DFT results

With PET-OMAD-S (machine-learned potential), we obtain for RhZr$_{4}$Ge (I422) a mean atomic volume of 19.2 Å3/atom. Calculations on ZnAu$_{2}$Sc$_{2}$In$_{3}$ (P$\bar{4}$m2) with DFT-PBEsol yield a bulk elastic modulus of 91 GPa. Calculations on Zn$_{2}$HgMgTe$_{4}$ (P3m1) with GLLB-SC yield a calculated bandgap of 1.12 eV. Calculations on Mo$_{2}$ZrB$_{2}$ (I4/mmm) (with the lattice vectors of ZrV$_{2}$B$_{2}$) with DFT-PBEsol yield an average DOS within approximately ±0.2 eV of the Fermi level of 0.289 states/eV per atom, an intraband plasma frequency ω$_{p}$ (isotropic average) of 6.547 eV, an unscreened plasma energy in the basal plane of 6.719 eV, a c-axis Drude plasma frequency of 6.187 eV, a mean ρ$_{0}$ × λ over crystal directions of 9.622 10⁻¹⁶ Ω m² and an in-plane ρ$_{0}$ × λ (⊥ c) of 9.431 10⁻¹⁶ Ω m². Calculations on Zn$_{4}$Mg$_{3}$S$_{7}$ (R3m) with DFT-PBEsol yield a bulk elastic modulus of 68 GPa. With DFT-PBEsol, we obtain for InTl$_{2}$NaBr$_{4}$ (P2/m) a min. optical phonon freq. at Γ (imag. as negative) of 21.65 cm^-1. With EAM (force field), we obtain for Cu$_{4}$TiAgPt$_{4}$ (Pmmm) (remark: doubtful: it relaxed to a cell whose proportions differ from the given one's by over 8%; without LO-TO splitting) a maximum zone-center phonon frequency (no LO-TO splitting) of 263 cm^-1. With DFT-PBEsol, we obtain for LaAlGe (P-6m2) an average DOS within approximately ±0.2 eV of the Fermi level of 0.197 states/eV per atom. Calculations on Sn$_{5}$SSe$_{2}$Te$_{2}$ (R3m) (with the lattice vectors of Pb$_{5}$SSe$_{2}$Te$_{2}$) with DFT-PBEsol (remark: without LO-TO splitting) yield a maximum zone-center phonon frequency (no LO-TO splitting) of 183 cm^-1. Calculations on Bi$_{3}$Sn$_{2}$Hf$_{4}$Sb$_{3}$ (Fmm2) with MACE-MPA-0 (machine-learned potential) yield a mean atomic volume of 24.9 Å3/atom. Calculations on HgRh$_{2}$Nb (I4/mmm) with DFT-HSE06 (remark: without LO-TO splitting) yield a maximum zone-center phonon frequency (no LO-TO splitting) of 192 cm^-1. Calculations on InZn$_{6}$Mg (P$\bar{6}$m2) with DFT (LDA) yield a calculated bandgap of 0.00 eV. With PET-MAD-S 1.6 (machine-learned potential), we obtain for Cd$_{7}$S$_{4}$TeSe$_{2}$ (Cm) a polycrystalline transverse sound velocity of 1.705 km s⁻¹ and a Debye temperature from elastic wave velocities of 189.4 K. With DFT-PBEsol, we obtain for double perovskite Sr2AlTaO6 (Fm-3m) (at 2.5 GPa) (remark: without LO-TO splitting) a maximum zone-center phonon frequency (no LO-TO splitting) of 874 cm^-1. Calculations on BaO4Br2 (Ccce) with rVV10 yield a harmonic average of the effective mass of holes over crystal directions of 1.936 mₑ, a Hill-averaged shear modulus G$_{H}$ of 13.67 GPa, an isotropic Young's modulus in the Voigt–Reuss–Hill (VRH) scheme of 35.41 GPa, a Poisson's ratio ν$_{H}$ in the Hill approximation of 0.296 and a longitudinal sound speed in the polycrystalline material of 3.235 km s⁻¹. Calculations on Al$_{3}$PAsSb (Cm) with DFT-PBEsol (remark: without LO-TO splitting) yield a maximum zone-center phonon frequency (no LO-TO splitting) of 415 cm^-1.